PBEsol gives orthorhombic YRe2GeC (Cmcm) a formation energy of -0.3 eV/atom. PBE gives a neutral B-site vacancy (VB) (8-fold site) in orthorhombic LaB4C2 (Amm2) (periodic cell with 28 atoms) (remark: doubtful) a density of states within about 0.4 eV of the Fermi level of 0.098 states/eV per atom. PET-OMat-S (machine-learned potential) gives tetragonal RuCuAl4 (I422) (remark: doubtful: the cell is unstable against strain in DFT) a shear modulus (Hill average) of 31.00 GPa, a Young's modulus (Hill average) of 81.90 GPa, an elastic constant C11 of 114.2 GPa, an elastic constant C12 of 105.7 GPa, an elastic constant C13 of 25.02 GPa and an elastic constant C33 of 150.2 GPa. PBE+D3(BJ) predicts that monoclinic TaZrTe2S2 (P2/m) has a density of 6.978 g/cm³, a mean distance to the nearest neighbour of 2.602 Å, a lattice constant a of 6.221 Å, a lattice constant b of 3.526 Å, a lattice constant c of 6.436 Å and a β of the conventional cell of 94.58 °. HSEsol predicts that hexagonal WSeTe (P63mc) has a calculated band gap of 1.1 eV. HSE06@PBE predicts that monoclinic Ge3SiO8 (C2) has a calculated widest gap near the Fermi level of 5.818 eV and a calculated gap between filled and empty levels of 5.818 eV. MACE-MPA-0+D3(BJ) (machine-learned potential) predicts that an atomically thin sheet of tetragonal MgPbO2 (P4mm) (1-layer) has a cleavage energy of 0.5 J/m2. r2SCAN+rVV10 gives CuNi3Zn4 (I4/mmm) (under +1.6% of biaxial strain in the (001) plane) a density of states within about 0.4 eV of the Fermi level of 0.374 states/eV per atom. SevenNet-l3i5 (machine-learned potential) predicts that a (10-10)-oriented surface of trigonal InGa5As6 (P31m) (film 6.1 angstroms in thickness) has a surface energy of 0.5 J/m2. rigid-ion Morse (force field) gives monoclinic Al4SiO8 (C2/m) a lowest optical phonon at the zone centre (negative if imaginary) of -90.48 cm⁻¹. MACE-MPA-0 (machine-learned potential) gives monoclinic SrPbZrNbO6 (P2/m) a volume of 14 Å³/atom. PET-OMAD-S (machine-learned potential) predicts that orthorhombic HfMoSi (Pnma) has a formation energy of -0.7 eV/atom. r2SCAN gives a (110)-oriented surface of orthorhombic HfPtSi (Pnma) (film 5.0 angstroms in thickness) a work function of 4.4 eV. PBE predicts that trigonal Ti3Ta3Al2C4 (P3m1) has a density of states within about 0.4 eV of the Fermi level of 0.318 states/eV per atom. PW91 predicts that the (0001) surface of 4H-Ag (P63/mmc) (4.7 Å film) has a calculated band gap of 0.0 eV. Measurements on bulk Ag (phase not stated) find a band gap of 0 eV (a metal, no gap). PBE gives orthorhombic CdZnPbO4 (Pmma) a formation energy of -1.1 eV/atom. HSE06@PBE gives a (11-20)-oriented surface of wurtzite aluminum antimonide (film 6.5 angstroms in thickness) an ionization energy of 5.4 eV. In experiments on AlSb (phase not stated), the ionisation energy is 5.22 eV (photothreshold). PBE gives a (100)-oriented surface of orthorhombic Nb2CN (Imm2) (film 9.0 angstroms in thickness) a work function of 4.0 eV. r2SCAN gives a (11-20)-oriented surface of hexagonal KSn2AsBr2 (P-6m2) (film 6.3 angstroms in thickness) an ionization energy of 4.5 eV. vdW-DF2 predicts that a neutral Hf vacancy in a sheet of HfZrPtS6 (36-atom cell, from the pure elements) (remark: doubtful: it includes the strain energy of another functional's geometry) has a formation energy of 7.7 eV. vdW-DF2 gives monoclinic ScAlN2 (C2/m) a volume of 11 Å³/atom. PBEsol gives rhombohedral GdTh2Fe9 (R3m) a density of 10.49 g/cm³, a mean distance to the nearest neighbour of 2.572 Å, a lattice constant a of 5.027 Å, a lattice constant c of 24.39 Å, a mean distance from Th to its 16 nearest neighbours of 3.060 Å and a mean distance from Gd to its 16 nearest neighbours of 3.020 Å. PBE predicts that a (010)-oriented surface of monoclinic Bi4PO4Cl (C2/m) (film 5.8 angstroms in thickness) (remark: doubtful) has a work function of 3.6 eV. MACE-MPA-0 (machine-learned potential) predicts that a P substitutional on C (PC) in hexagonal Ti3C2Si (P63/mmc) (1 in every 16 substituted) has a substitution energy of 1.2 eV. MACE-MPA-0+D3(BJ) (machine-learned potential) gives Mg6TeSeO12 (R-3) an elastic Debye temperature of 631.1 K. PBE gives a neutral C vacancy (site 2 of 2) in Si5C4Ge (Cm) (30-atom cell, from the pure elements) a formation energy of 3.1 eV. r2SCAN gives the (110) surface of L10 PdAu (P4/mmm) (8.0 Å film) a work function of 5.3 eV. HSE06 predicts that a (11-20)-oriented surface of trigonal Cd2STe (P3m1) (film 8.7 angstroms in thickness) has an electron affinity of 3.6 eV. PBEsol gives a (010)-oriented surface of orthorhombic TiCoSi4 (Amm2) (film 5.2 angstroms in thickness) (remark: doubtful: the cell's symmetry or starting geometry may have kept it from a lower structure) a work function of 4.5 eV. PBE gives the (010) surface of BaSb2 (C2/m) (12.9 Å film) a work function of 3.4 eV. PBEsol gives a (11-20)-oriented surface of rhombohedral ScInN2 (R-3m) (film 8.1 angstroms in thickness) a surface energy of 2.2 J/m2. PBE predicts that orthorhombic TaNbW2S8 (Cmm2) has a volume of 20 Å³/atom.